{"compound": "orthorhombic B2Al2P3As", "space_group": "Amm2, no. 38", "method": "revPBE+D3(BJ)", "remark": "doubtful", "electron effective mass [electron masses]": 0.50}
{"compound": "orthorhombic PtNiSi2", "space_group": "Pmn21, no. 31", "system": "(010) biaxial strain, ε = -3.6%", "method": "PBEsol", "density of states within about 0.2 eV of the Fermi level [states/eV per atom]": 0.283}
{"compound": "tetragonal ordered AgCl0.8Br0.2", "space_group": "I4/mmm, no. 139", "method": "PBEsol", "electron effective mass [electron masses]": 0.24}
{"compound": "hexagonal TaGe", "space_group": "P63/mmc, no. 194", "method": "PBEsol", "volume [Å³ per atom]": 21.5}